Simulation summary

Formula & Space group & Case & Functional & Remark & Result \\
\hline
Cs2NiH4 & I4/mmm & - & DFT-r2SCAN & doubtful & hole mass (harmonic mean over directions) 8.317 m_e \\
KHBr2 & I4/mcm & (100) surface, 10.9 Å film & PET-MAD-S 1.6 (machine-learned potential) & - & surface energy 0.14 J/m2 \\
Sr2Cu3ZnSn4 & P-4m2 & neutral Zn-on-Sn antisite (site 3 of 3), 30-atom cell, from the pure elements & PET-OMat-S (machine-learned potential) & - & defect formation energy 0.61 eV \\
orthorhombic Ag$_{2}$S$_{3}$Sb & Imm2, orthorhombic & - & DFT-r2SCAN & doubtful: the cell's symmetry or starting geometry may have kept it from a lower structure & density of states within about 0.2 eV of the Fermi level 0.215 states/eV per atom \\
SrNiGe2 & P2/m & neutral Ge vacancy (site 3 of 3), 32-atom cell & DFT-HSE06 & - & density of states within about 0.4 eV of the Fermi level 0.382 states/eV per atom \\
monoclinic MnPt$_{2}$Se$_{6}$ & C2/m, monoclinic & ultrathin sheet, layer count 1 & r2SCAN+rVV10 & - & energy of formation -0.43 eV/atom \\
L12 Ni$_{3}$Pt & - & (111) surface, thickness t = 4.2 Å & HSEsol & doubtful & work function 4.76 eV \\
tetragonal AlInS$_{2}$ & I4/mcm, tetragonal & (100) surface, thickness t = 11.7 Å & r2SCAN+D4 & - & surface energy 0.27 J/m2 \\
orthorhombic AuPd & Pmma, orthorhombic & (100) surface, thickness t = 4.7 Å & r2SCAN+SOC & - & work function 5.38 eV \\
rhombohedral Ga$_{2}$S$_{2}$Te & R$\bar{3}$m, rhombohedral & ultrathin sheet, layer count 1 & r2SCAN-L & doubtful: it includes the strain energy of another functional's geometry & energy of formation -0.43 eV/atom \\
monoclinic Cd$_{4}$HgSeTe$_{4}$ & Cm, monoclinic & (010) surface, thickness t = 6.8 Å & DFT-HSE06 & - & computed smallest direct gap 2.062 eV \\
orthorhombic Ca$_{2}$Ge$_{4}$Ir$_{3}$Ni & C222, orthorhombic & $\mathrm{Sn_{Ge}}$ defect (site 1 of 3), 1 of 12 replaced & rMS-RPBEl & doubtful: it includes the strain energy of another functional's geometry & substitution energy 0.57 eV \\
chalcopyrite As$_{2}$CdSi & - & - & DFT-r2SCAN & - & hole mass (harmonic mean over directions) 0.161 m_e; highest zone-centre vibration of the computed cell 385.2 cm⁻¹ \\
monoclinic CHf$_{2}$N$_{3}$Nb$_{2}$ & P2/m, monoclinic & (110) surface, thickness t = 5.3 Å & DFT-r2SCAN & - & work function 3.76 eV \\
IrSiZr & - & film with its surfaces parallel to the (100) planes, roughly 13 angstroms thick & DFT-HSE06 & - & work function 4.91 eV \\
AlC$_{2}$Hf$_{3}$ MAX phase & P6$_{3}$/mmc, hexagonal & $\mathrm{V_{C}}^{0}$ defect, supercell of 36 atoms & DFT-r2SCAN & - & mean outward shift of the defect site's first shell of neighbours 0.079 Å; largest shift of a host atom 0.082 Å \\
Rb2K2CdP2 & R-3m & (11-20) surface, 11.6 Å film & DFT-PBEsol & - & computed band gap 0.55 eV \\
Rh3Sn4 & R-3m & (10-11) surface, 3.5 Å film & vdW-DF-C09 & doubtful: it includes the strain energy of another functional's geometry & surface energy 1.27 J/m2 \\
Mg6IrPd2 & P-3m1 & (10-10) surface, 7.9 Å film & optB86b-vdW & doubtful & density of states within about 0.2 eV of the Fermi level 0.421 states/eV per atom \\
monoclinic Al$_{5}$As$_{2}$Ga$_{3}$P$_{6}$ & Pm, monoclinic & $\mathrm{As_{P}}^{0}$ defect (site 1 of 6), supercell of 32 atoms & DFT-r2SCAN & - & mean outward shift of the defect site's first shell of neighbours 0.059 Å; largest shift of a host atom 0.064 Å \\
Ca3Ag2Al7 & R-3m & Cd substituting for Ag, 1 in 8 & AM05 & - & density of states within about 0.4 eV of the Fermi level 0.390 states/eV per atom \\
tetragonal K$_{2}$MgSnTe$_{4}$ & I$\bar{4}$2m, tetragonal & (100) surface, thickness t = 4.3 Å & PBEsol+D3(BJ) & - & electron affinity 3.81 eV \\
tetragonal Al$_{5}$CuIrNi$_{3}$ & P4mm, tetragonal & (110) surface, thickness t = 8.2 Å & DFT (LDA) & - & work function 4.83 eV \\
monoclinic Ga$_{2}$In$_{3}$N$_{2}$Sb$_{3}$ & C2, monoclinic & - & DFT-r2SCAN & - & lattice constant a 12.66 Å; lattice constant b 5.778 Å; lattice constant c 8.881 Å; density 6.218 g/cm³; mean distance to the nearest neighbour 2.245 Å; β of the conventional cell 133.8 ° \\
tetragonal AgIn$_{5}$ & I4/mcm, tetragonal & $\mathrm{Cd_{In}}$ defect (9-fold site), 1 of 20 replaced & DFT-PBEsol & - & substitution energy -0.07 eV \\
antifluorite Mg$_{2}$Si & - & $\mathrm{W_{Mg}}$ defect, 1 of 32 replaced & DFT (LDA) & doubtful: it includes the strain energy of another functional's geometry & substitution energy 2.87 eV \\
cubic Cs$_{2}$F$_{6}$V & Fm$\bar{3}$m, cubic & $\mathrm{Cr_{V}}$ defect, 1 of 4 replaced & BEEF-vdW & doubtful: it includes the strain energy of another functional's geometry & substitution energy 1.16 eV \\
tetragonal AgCuTi$_{2}$Zr$_{2}$ & P4mm, tetragonal & - & MS-B86bl & - & volume 18.3 Å³/atom \\
cubic Ga$_{3}$Mg & Pm$\bar{3}$m, cubic & (111) surface, thickness t = 7.2 Å & BEEF-vdW & doubtful: the k-mesh, or the interpolation on it, may be too coarse & density of states within about 0.2 eV of the Fermi level 0.494 states/eV per atom \\
trigonal HfS$_{4}$Se$_{4}$Sn$_{3}$ & P3m1, trigonal & $\mathrm{V_{Sn}}^{0}$ defect (site 2 of 3), 36-atom simulation cell, with respect to the elemental phases & PET-OMat-S+D3(BJ) (machine-learned potential) & - & defect formation energy 2.98 eV \\
6R-Se$_{2}$Ta & - & $\mathrm{Hf_{Ta}}$ defect (site 2 of 2), 25% Hf substitution & TASK & - & density of states within about 0.4 eV of the Fermi level 0.464 states/eV per atom \\
MgNi4P2 & R-3m & (11-20) surface, 9.4 Å film & SOGGA & - & density of states within about 0.2 eV of the Fermi level 0.671 states/eV per atom \\